At the DFT (r2SCAN) level, C5GePbSi4Sn (space group Cm) (remark: doubtful: the cell and its end members may not have kept one structure) shows an excess enthalpy over a mechanical mixture of Cm Sn2Si4C5Ge and Cm Pb2Si4C5Ge of 65.77 meV per atom.